When Sc3BiO4Se2 (Amm2) is calculated with r²SCAN (remark: doubtful: it includes the strain energy of another functional's geometry), the mixing enthalpy with respect to I4/mmm Bi2O2Se and I4/mmm Sc2O2Se is 34.07 meV/atom.